PET-OMat-S (machine-learned potential) run on scandium indium aluminum nitride (Sc₂InAlN₄) [P4mm, No. 99], +2.25% biaxial strain in the (001) plane finished: energy relative to the unstrained cell = 10.40 meV/atom, mean in-plane stress, positive in tension = 6.245 GPa
PET-OMAD-S (machine-learned potential) run on Sc₂CuAgSn₂S₆ [Cm, No. 8], +2% uniaxial strain along [100], other dimensions held finished: energy relative to the unstrained cell = 1.463 meV/atom, uniaxial stress, positive in tension = 1.163 GPa